Ga2Al5As5P2 (space group R3m)
functional: PET-OMat-S (machine-learned potential)
heat of formation: -0.46 eV atom⁻¹

MnFe2Sn (space group Fm-3m)
functional: HSE06
remark: not the ground state; doubtful
heat of formation: 0.30 eV atom⁻¹

TaZr3C2N2 (space group P-6m2)
functional: PBEsol+SOC
remark: doubtful: it includes the strain energy of another functional's geometry
heat of formation: -1.30 eV atom⁻¹

PtRhCu2 (space group Cmmm)
functional: PBEsol
heat of formation: 0.03 eV atom⁻¹